First-principles data

Formula  Space group  System  Functional  Average distance between Al and its 6 nearest neighbours [Å]
AlInSe2  Pmmm  3 + 3 superlattice  r2SCAN meta-GGA  2.657